Computed values

formula & system & theory & remark & result \\
\hline
underdense amorphous InGaZnO$_{4}$ of density 4.75 g/cm³ & O atom (bonded to 2 In and 1 Ga; 2.84 Å from the defect) at an O vacancy holding one H (charge -1; as H on metal; the missing O was bonded to 2 In and 1 Zn; nearest metals Zn at 1.8 Å, In at 2.3 Å, In at 2.3 Å, Ga at 3.2 Å and Ga at 3.7 Å) & HSE06 on r2SCAN geometries & such values missed their lab check; a learned potential made the glass; metals trap two of the electrons, and in HSE06 such forms are almost never as stable as charge +1 & electric quadrupole coupling constant C_Q of the O-17 nucleus 4.78 MHz \\
amorphous 1:3:2 indium-gallium-zinc oxide & O atom (bonded to 2 In, 1 Ga and 1 Zn at 1.91 to 2.25 Å), quenched, defect-free, sample ID 5 & r2SCAN & such values missed their lab check; a learned potential made the glass & electric quadrupole coupling constant C_Q of the O-17 nucleus -2.81 MHz; asymmetry parameter of the nuclear quadrupole interaction 0.77 \\
amorphous 5:1:3 indium-gallium-zinc oxide & O atom (bonded to 2 In, 1 Ga and 1 Zn; 3.60 Å from the defect) at interstitial H (charge -1; as a hydroxyl; nearest metals Ga at 2.4 Å, Ga at 2.6 Å, Zn at 2.6 Å, In at 2.7 Å and In at 2.8 Å) & HSE06 on r2SCAN geometries & such values missed their lab check; a learned potential made the glass; it may ionize in a larger cell; metals trap two of the electrons, and in HSE06 such forms are almost never as stable as charge +1; includes a lasting rearrangement of the glass & electric quadrupole coupling constant C_Q of the O-17 nucleus 2.55 MHz \\
amorphous 3:2:1 indium-gallium-zinc oxide & O atom (bonded to 2 In and 1 Zn; 2.58 Å from the defect) at interstitial H (charge +1; as a hydroxyl; nearest metals In at 2.6 Å, Ga at 2.6 Å, In at 2.8 Å, In at 3.1 Å and In at 3.1 Å) & r2SCAN & such values missed their lab check; a learned potential made the glass; includes a lasting rearrangement of the glass & electric quadrupole coupling constant C_Q of the O-17 nucleus 5.64 MHz; asymmetry parameter of the nuclear quadrupole interaction 0.75 \\
amorphous In-Ga-O with In:Ga = 3:1 & O atom (bonded to 2 In and 1 Ga; 3.78 Å from the defect) at interstitial H (charge -1; as a hydroxyl; nearest metals In at 2.6 Å, In at 2.6 Å, In at 2.7 Å, Ga at 2.8 Å and Ga at 2.9 Å) & HSE06 on r2SCAN geometries & such values missed their lab check; a learned potential made the glass; it may ionize in a larger cell; metals trap two of the electrons, and in HSE06 such forms are almost never as stable as charge +1 & electric quadrupole coupling constant C_Q of the O-17 nucleus 5.35 MHz \\
glassy Ga$_{2}$O$_{3}$ & O atom (bonded to 3 Ga at 1.84 to 1.98 Å), quenched, defect-free, sample ID 4 & HSE06 on r2SCAN geometries & such values missed their lab check; a learned potential made the glass & electric quadrupole coupling constant C_Q of the O-17 nucleus 6.74 MHz \\
amorphous 3:1:1 indium-gallium-zinc oxide & O atom (bonded to 1 In and 3 Zn; to 1 In and 2 Zn without the defect; 2.68 Å from the defect) at interstitial H (charge +1; as a hydroxyl; nearest metals Zn at 2.5 Å, In at 2.7 Å, Zn at 2.7 Å, In at 2.8 Å and Zn at 2.8 Å) & HSE06 on r2SCAN geometries & such values missed their lab check; a learned potential made the glass & electric quadrupole coupling constant C_Q of the O-17 nucleus 4.94 MHz \\